DFT results

crystal; symmetry; theory; result
La2Pd21Si6; Fm-3m; r2SCAN; "Si 3p orbital occupancy per atom 2.8; barycentre of the filled part of the Si 3p band referenced to the Fermi energy -4.37 eV"
Tl2PbAt4; Cmmm; r2SCAN+rVV10; "Pb 6p orbital occupancy per atom 1.6; centroid of the occupied Pb 6p PDOS (E_VBM = 0) -2.99 eV; At 6p orbital occupancy per atom 5.2; centroid of the occupied At 6p PDOS (E_VBM = 0) -1.99 eV"
MgHf2C; R-3m; r2SCAN; "Hf 5d orbital occupancy per atom 3.1; barycentre of the filled part of the Hf 5d band referenced to the Fermi energy -2.47 eV; C 2p orbital occupancy per atom 3.3; barycentre of the filled part of the C 2p band referenced to the Fermi energy -3.71 eV"
CaMg8Ag4; I4/mmm; r2SCAN; "Ag 4d orbital occupancy per atom 9.9; barycentre of the filled part of the Ag 4d band referenced to the Fermi energy -5.29 eV"